DFT results

With transition-state theory on rev-vdW-DF2//r2SCAN+rVV10 (no better than guessing on published processes), we obtain for the initial uptake of bis(cyclopentadienyl)ruthenium after the inhibitor butylphosphonic acid (100 Pa; a layer with a one-molecule gap in each cell wherever it stays, which leaves SiOCH with none) on bare Ru(0001) vs. methylated a-SiO2 as a SiOCH model (2.8 nm⁻² Si-CH3, 1.4 nm⁻² OH) (P_prec = 10 Pa) (remark: this method missed its lab check on sticking probabilities; first steps on ideal surfaces, not a film's selectivity; one patch of a glass that a learned potential made; the slab may have a lower form; this approach missed its lab check on selectivity; uptake on Ru(0001) is rough; uptake on SiOCH may be too low) a log10 of the ratio of the uptake rate on Ru(0001) to that on SiOCH at 150 °C of 0.3 and a log10 of the ratio of the uptake rate on Ru(0001) to that on SiOCH at 250 °C of -0.7.